Calculations on ZrCoBi [F4̄3m, No. 216] (uniaxially strained by -1.5% along [001], zero transverse strain) with DFT-PBE yield a softest optical mode frequency at q = 0 (negative if unstable) of 172.1 cm⁻¹. Calculations on Au₂BiGaO₄ [P3̄m1, No. 164] with DFT-PBEsol yield a softest optical mode frequency at q = 0 (negative if unstable) of 32.72 cm⁻¹.